## RhSrBaGe (R3m, No. 160)
r2SCAN results
unit-cell edge length a: 4.345 Å
cell length c: 25.89 Å
volumetric mass density: 4.713 g cm⁻³
mean nearest-neighbor separation: 2.886 Å
shortest interatomic contact: 2.509 Å

## Zn5MgS5Se (R3m, No. 160)
HSE06 results
unit-cell edge length a: 3.895 Å
cell length c: 57.35 Å

## Mg6SnO8 (Fm-3m), S substituting for O (6-fold site), 12.5% S
HSE06 results
unit-cell edge length a: 8.863 Å
average nearest-neighbor distance at the 6-coordinate dopant site: 2.321 Å
relative variation of the volume per atom: 12.06 %

## LaO2 (Immm, No. 71), Ti-on-La substitution (Ti_La), site fraction 1/10
PBEsol results
unit-cell edge length a: 3.657 Å
lattice parameter b: 4.305 Å
cell length c: 11.96 Å
average nearest-neighbor distance at the 8-coordinate dopant site: 2.300 Å
relative variation of the volume per atom: -2.553 %